Calculated properties

A C substitutional on N in InNTi$_{2}$ MAX phase (substituted fraction x = 1/8) was studied in PBEsol, where its N(E) within ~0.4 eV of E$_{F}$ equals 0.496 states/eV per atom.
Within revPBE, CoNi$_{3}$Si$_{4}$ (space group R3) (remark: doubtful: the average over energy may be far from the value at the Fermi level itself, and can even change the other way) is found to have a N(E) within ~0.4 eV of E$_{F}$ of 0.341 states/eV per atom.
Within r2SCAN, an In substitutional on Al in AlS$_{2}$Tl (space group P6$_{3}$/mmc) (substituted fraction x = 1/8) is found to have a cell length a of 3.615 Å, a c lattice constant of 14.97 Å, an average nearest-neighbor distance at the 6-coordinate dopant site of 2.580 Å and a relative change in volume per atom of 2.219 %.
Within PBEsol, the (010) surface of Si3CSn2 (space group Imm2) (11.8 Å film) is found to have a nearest-neighbor distance averaged over all atoms of 2.228 Å, a slab thickness d between the centres of the outermost atoms of 10.25 Å and a smallest interatomic separation of 2.074 Å.
Within PW91, a Fe substitutional on Al in Al$_{2}$C$_{4}$Ti$_{3}$W$_{3}$ (space group P$\bar{3}$m1) (Fe doping level: 25%) is found to have a N(E) within ~0.4 eV of E$_{F}$ of 0.422 states/eV per atom, a spin polarization around the Fermi energy of -2.68 %, a net spin magnetic moment per cell of 1.319 Bohr magnetons and a highest spin magnetic moment among all atomic sites of 1.587 Bohr magnetons.
A neutral Ge-on-Se antisite in GeSb2Se2Te2 (space group R-3m) (28-atom cell) was studied in AM05 (remark: doubtful: the cells may differ in a second way, such as a distortion that only some of them made, so their differences needn't come from the stated change), where its N(E) within ~0.4 eV of E$_{F}$ equals 0.410 states/eV per atom.
An ultrathin sheet of AlN was studied in optB88-vdW, where its ionization potential (IP) equals 5.6 eV.
As measured, AsTh (Fm-3m) has a = 5.97 Å (rock-salt). Within r2SCAN, B1 AsTh is found to have a cell length a of 6.013 Å, a density of 9.380 g/cm^3, a nearest-neighbor distance averaged over all atoms of 3.006 Å and an avg. distance from Th to its 6 NNs of 3.006 Å.
A Si substitutional on As (site 3 of 8) in As$_{4}$P (space group Cm) (substituted fraction x = 1/24) was studied in PBEsol+D3(BJ) (remark: doubtful: it includes the strain energy of another functional's geometry), where its substitution energy equals 0.0 eV.
Within PET-MAD-S 1.6 (machine-learned potential), Al$_{7}$Mg (space group R$\bar{3}$m) (remark: without LO-TO splitting) is found to have an ω$_{max}$(Γ) of 344 cm⁻¹.
Within PBE+D3, Al$_{2}$As$_{6}$Ga$_{3}$In (space group Pm) (remark: doubtful: it includes the strain energy of another functional's geometry) is found to have a formation energy referenced to the Pm phases of In$_{2}$AlAs$_{3}$ and Ga$_{2}$AlAs$_{3}$ of 9.291 meV/atom.
The (010) surface of Ge2Sb2Te5 (space group Cm) (6.1 Å film) was studied in PBEsol, where its ionization potential (IP) equals 4.5 eV.
A neutral S-on-Se antisite in SnPtS2Se2 (space group P2/m) (24-atom cell) was studied in PBE+D3(BJ), where its mean outward NN displacement Δr around the defect equals -0.014 Å and its greatest distance moved by any host atom equals 0.038 Å.
Within PBEsol, an ultrathin sheet of HfSe$_{2}$ (with +1% equibiaxial strain applied in the sheet plane) is found to have a conduction band minimum below the vacuum level of 5.0 eV.
As measured, bulk MnO (Fm-3m) has a band gap of 3.6 eV (298 K). Within optB88-vdW, a (001)-oriented B1 MnO surface (6.5 Å thin film) (remark: not the ground state) is found to have a calculated E$_{g}$ of 0.0 eV.
Ga substituting for C in dolomite CaMgC2O6 (space group R-3) (1 in 8) was studied in vdW-DF-C09, where its net spin magnetic moment per cell equals 1 Bohr magnetons and its highest spin magnetic moment among all atomic sites equals 0.199 Bohr magnetons.
Within LDA, a (0001)-oriented Ga$_{2}$Li$_{3}$ surface (space group R$\bar{3}$m) (9.2 Å thin film) is found to have a calculated E$_{g}$ of 0.0 eV.
An ultrathin sheet of BiSbSe$_{2}$Te (space group R3m) (1 monolayer) was studied in PET-OMAD-S+D3(BJ) (machine-learned potential), where its heat of formation equals -0.1 eV atom⁻¹.
L10 CuNi was studied in r2SCAN, where its mean Fermi speed equals 3.221 10⁵ m/s.
A neutral vacancy on the Ag sublattice (next to 8 Ag and 4 Au) in Ag$_{9}$AuInSn (space group P4mm) (24-atom host supercell, chemical potentials taken from the elemental phases) was studied in r2SCAN, where its energy of formation equals 0.8 eV.
In experiments on bulk ZrO2 (tetragonal, P42/nmc), the band gap is 5.8 eV. Within PBE, the (100) surface of ZrO2 (space group P42/nmc) (3.6 Å film) is found to have a calculated E$_{g}$ of 3.6 eV.
a (10$\bar{1}$0)-oriented wurtzite SZn surface (space group P6$_{3}$mc) (13.1 Å thin film) was studied in PBE+D3(BJ) (remark: doubtful: it includes the strain energy of another functional's geometry), where its surface energy γ equals 0.6 J m⁻².
Within PBEsol, ordered Mg$_{0.5}$Zn$_{0.5}$GeO$_{2}$ (space group Pm) is found to have a frequency of the highest optical mode at Γ in the computed cell of 655.1 cm⁻¹ and a formation energy referenced to the Pm phases of MgGeO$_{2}$ and ZnGeO$_{2}$ of 15.66 meV/atom.
a (11$\bar{2}$0)-oriented ordered Ga$_{0.5}$Al$_{0.5}$N surface (space group P3m1) (4.7 Å thin film) was studied in LDA (remark: doubtful: it includes the strain energy of another functional's geometry), where its surface energy γ equals 2.4 J m⁻².
In the lab, undoped SnTe (Fm-3m) shows a band gap of 0.18 eV. A neutral vacancy on the Te sublattice in rock-salt SnTe (space group Fm$\bar{3}$m) (32 atoms/cell) was studied in PBE0, where its calculated max. energy gap near E$_{F}$ equals 1.404 eV and its calculated ε(lowest unoccupied) − ε(highest occupied) equals 1.404 eV.
Within LAK, Ag$_{4}$B$_{3}$C (space group P$\bar{6}$m2) (remark: doubtful: it includes the strain energy of another functional's geometry) is found to have a heat of formation of 0.5 eV atom⁻¹.
Experiment gives ClNa (Fm-3m) a surface energy of 0.3 J/m² (in air, splitting). The (110) face of halite (ClNa) (7.9 Å thin film) was studied in PBE+D3, where its surface energy γ equals 0.5 J m⁻².
a (11$\bar{2}$0)-oriented ordered Hg$_{0.4}$Zn$_{0.6}$S surface (space group R3m) (7.8 Å thin film) was studied in PBEsol, where its ionization potential (IP) equals 5.9 eV.
Within LDA, a (010)-oriented ordered Zr$_{0.5}$Hf$_{0.5}$O$_{2}$ surface (space group Pmmn) (3.5 Å thin film) is found to have an ionization potential (IP) of 6.4 eV.
The (100) surface of Ni2Ag3 (space group C2/m) (3.8 Å film) was studied in LDA, where its magnetic moment equals 0.2 μB/atom.
Within PBEsol, ordered SrHf$_{0.5}$Zr$_{0.5}$O$_{3}$ (space group I4/m) (remark: doubtful: the cell and its end members may not have kept one structure) is found to have a formation energy referenced to the I4/mcm phases of SrHfO$_{3}$ and SrZrO$_{3}$ of 0.159 meV/atom.
Within r2SCAN+rVV10, a Hf substitutional on Zr in CNTiZr (space group R3m) (substituted fraction x = 1/7) is found to have a N(E) within ~0.4 eV of E$_{F}$ of 0.286 states/eV per atom.